Simulation summary

[r²SCAN] a C dangling bond (backed by three C, a C on a Si site of the top layer) near the interface of SiO2 on the polar faces of 4H-SiC (model 4), 0.9 Å into the 4H-SiC from interface 1, the Si face, (0001), of 4H-SiC against SiO2, total charge +1, reaction: C-H + H on an anion → bare C + H2 (remark: one path at one site in one model; the reactants have a lower arrangement; the same calculation in HSE06 missed its lab check): forward activation energy = 1.81 eV, reaction energy = 0.82 eV
[HSE] ordinary near-interface As–As bond in Al2O3/GaAs(001) (As-terminated substrate), 1.0 Å into the GaAs from interface 1, the upper As-terminated (001) face of GaAs against Al2O3, total charge 0, reaction: As-As + H2 → As-H + H-As (remark: one path at one site in one model; not checked against measurements): forward activation energy = 1.50 eV, activation energy for the reverse reaction, E_a,r = 1.01 eV, reaction energy = 0.48 eV